Computed values

## Ca2Au2Al [C2/c], (100) surface, 14.8 Å film
HSE06 results
work function Φ: 2.67 eV